First-principles data

loss of one Cl atom from adsorbed BH₂Cl to the Ir(111) surface, leaving BH₂* and Cl* / rev-vdW-DF2 (remark: the barrier may be far too high, as the path may not begin at the reactant's lowest pose; further bonds break past the saddle) / length of the breaking B-Cl bond in the transition state: 2.60 Å / modulus of the imaginary harmonic frequency of the transition structure on a rigid slab: 53 cm-1 / total net Bader charge of the adsorbed species in the TS geometry: -0.13 e / zero-point vibrational energy correction to the forward reaction barrier: 0.00 eV
the gas-phase reaction MoOCl3 → MoCl3 + O / ωB97M-V//PBE0-D3(BJ) (remark: not checked against measurements) / enthalpy of bond dissociation at 298 K: 565.7 kJ/mol / ΔrG (298 K, 1 bar): 527 kJ/mol / ΔrG (500 K, 1 bar): 500 kJ/mol / ΔrG (700 K, 1 bar): 473 kJ/mol
glassy InGaZnO₄, In atom (bonded to 5 O at 2.11 to 2.28 Å), melt-quench model no. 8, without defects / HSE06 on r2SCAN geometries (remark: such values missed their lab check, which had only other elements; a learned potential made the glass) / ¹¹⁵In quadrupolar coupling constant C_Q: 248 MHz
a-In–Ga–Zn–O with cation ratio In:Ga:Zn = 5:1:6, O atom (bonded to 2 In, 1 Ga and 1 Zn at 2.08 to 2.14 Å), melt-quench model no. 4, without defects / LAK on r2SCAN geometries (remark: such values missed their lab check; a learned potential made the glass) / ¹⁷O quadrupole coupling C_Q (eQV_zz/h): -2.42 MHz
ZrO₂:Te (Pca2₁, Te on 6.25% of cation sites), relaxed lattice parameters and positions (zero stress), one Zr₃₀Te₂O₆₄ SQS, no configurational averaging / HSE06 (remark: not checked against measurements) / Hill-averaged bulk modulus: 196 GPa / Hill average of the shear modulus, μH: 103 GPa
HfZrO4 (Pc), interstitial N, polar orthorhombic phase, Hf and Zr in alternate (001) planes, charge +2, spin 1/2, about C1 symmetry, nucleus: O with 1 N at 1.31 Å, 2 Hf at 2.17 to 2.29 Å and 1 Zr at 2.74 Å, 1.31 Å from the atom with the most spin / DD-PBE0 on HSE06 geometries / isotropic hyperfine parameter a for ¹⁷O: -15.9 MHz / ¹⁷O anisotropic HFCC A_aniso (A∥ = A_iso + 2A_aniso): -35.6 MHz / e²qQ/h for ¹⁷O: -11.3 MHz / N↑ − N↓ in the atom's Voronoi cell: 0.197 electrons
silicon-I, technetium at an interstitial site (Tcᵢ), total magnetic moment 1 μB for q = 0 and 2 μB for q = -1 / r2SCAN (remark: such energies were too low in their lab check) / vertical luminescence energy for conduction-band electron capture, initial defect charge 0: 0.11 eV / vertical optical ionization energy, electron to the conduction band, initial charge state -1: 0.14 eV / vertical luminescence energy for valence-band hole capture, initial defect charge -1: 0.63 eV / vertical photoionization energy for hole emission from charge state 0: 0.66 eV
B–O bond breaking by OH⁻(aq) in the B(OH)F-OSi(OH)₃ cluster model of borosilicate glass, explicit solvation by 3 further H2O, 1 mol dm⁻³ etchant, by an associative mechanism / PBE0-D3(BJ)/SMD//B3LYP-D4 (remark: this method missed its lab check) / effective activation Gibbs energy at 25 °C (maximum rise above the lowest preceding minimum, reactants included): 64.9 kJ/mol / log10 of the pseudo-first-order Eyring rate constant per bond in s⁻¹ at 25 °C and 1 mol/L etchant: 1.4